MoS2, Fe_Mo defect in a sheet, 8.33% Fe-doped by LDA -> vacuum work function 5.09 eV
TaMoSe4 (Cm), sheet, 1 layer by rVV10 -> cleavage energy 0.49 J m-2
Ga3AsSb2(11-20) surface (P3m1), 6.3-Å-thick slab by PBE (remark: doubtful: the gap is so narrow that the bands may be crossed or inverted) -> calculated smallest direct gap 0.416 eV
rutile VO2(0 0 1) surface (P4_2/mnm), 5.7-Å-thick slab by PBE -> vacuum work function 4.90 eV [experimental value: VO2 (P21/c): work function 4.81 eV]
Hf4C3N (Pm-3m) by PBE -> average volume per atom 12.4 A^3/atom
TiGeSi, slab model of the (010) surface, approximately 9 Å thick, indexed in the unit cell of the ordered structure by WC -> vacuum work function 3.84 eV
Zr2SnPtS8 (C2/m) by GFN1-xTB (tight binding) (remark: doubtful: it relaxed to a cell whose proportions differ from the given one's by over 8%) -> calculated bandgap energy 0.53 eV
Zn3Hg3S4Se2 (P1) by PBE -> formation energy referenced to the Cm phases of Hg3S2Se and Zn3S2Se 19.27 meV/atom
Hf2GeSiO8 (C2), Ta_Hf defect (site 2 of 2), on 1 of 4 sublattice sites by LDA -> calculated largest gap near EF 3.501 eV, calculated E_LUMO − E_HOMO 0.330 eV
alpha-HgI2 (P42/nmc), sheet, 3 layers by PBEsol+D3(BJ) -> VBM depth below vacuum 6.00 eV
Sc4SbAs3Se8Te4 (R3m) by LDA -> average volume per atom 24.1 A^3/atom
TaWN2 (P-6m2), P_N defect, on 1 of 18 sublattice sites by TPSS (remark: doubtful: it includes the strain energy of another functional's geometry) -> energy of substitution 1.86 eV
LaYCu2Sb4 (P4mm) by PBEsol -> DOS near EF (about ±0.4 eV) 0.284 states/eV per atom
hexagonal-diamond Ge(11-20) surface, 6.1 Å layer with hydrogen surface passivation by r2SCAN -> VBM depth below vacuum 5.11 eV
Sn3S2Se4 (R3), 2D form, 2 layers thick by LDA -> calculated bandgap energy 0.74 eV
Y6O8Cl (P1), closely spaced impurity pair by CHGNet 0.3.0+D3(BJ) (machine-learned potential) -> binding energy Eb of the defect pair (negative for attraction) 1.734 eV